GaAl3As4 in P2/m | HSE06 | calculated E_gap 0.0 eV [measured: Ga0.25Al0.75As (alloy, F-43m): band gap 2.0 eV (300 K, indirect, Schottky barrier photoresponse)]
Cu2VTeS3 in Cm | SCAN+rVV10 | calculated E_gap 0.0 eV